First-principles data

Task: estimate the r2SCAN result for a neutral S vacancy (next to 3 Ag and 1 Nb) in Ag6TaNbS8 (P-4m2) (32-atom cell, from the pure elements).
Answer: E_f 2.6 eV

Q: What does PBEsol give for neutral Co on the Ti site in TiCrCo2 intermetallic (P4/mmm) (periodic cell with 32 atoms)?
A: The density of states N(E) averaged over approximately EF ± 0.4 eV is 0.867 states/eV per atom, the DOS spin polarization near EF is 41.39 %, the net spin magnetic moment per cell is 33.78 Bohr magnetons and the highest spin magnetic moment among all atomic sites is 2.120 Bohr magnetons.

Q: What does r2SCAN give for the neutral O vacancy (site 8 of 8) in BiTeO4 (Cc) (periodic cell with 24 atoms)?
A: The largest displacement of a host atom is 0.615 angstrom.

Task: estimate the HSE06 result for V4Cr3Ru (Pmmm).
Answer: elastic Debye temperature θD 465.7 K

Task: estimate the SOGGA result for the (10-10) surface of yttrium nickel germanide (YNi2Ge) (P63/mmc) (10.5 Å thick film).
Answer: vacuum work function 3.4 eV

Q: What does revPBE0 give for Sn2Cd2Ag4Te7Se (Cm) (far configuration) (remark: doubtful: the step to a band edge, which was taken from another method's bands, may not hold here)?
A: The theoretical widest band gap in the vicinity of the Fermi level is 1.252 eV and the theoretical E_LUMO − E_HOMO is 1.252 eV.

Q: What does GLLB-SC give for gallium fluoride (GaF3) (R-3m) (remark: doubtful)?
A: The directionally averaged hole effective mass (harmonic mean) is 0.550 m0.

Task: estimate the AM05 result for Pt substituting for Ir in Ti4IrAu (P4/mmm) (1 in 4) (remark: doubtful: it includes the strain energy of another functional's geometry).
Answer: energy of substitution 0.1 eV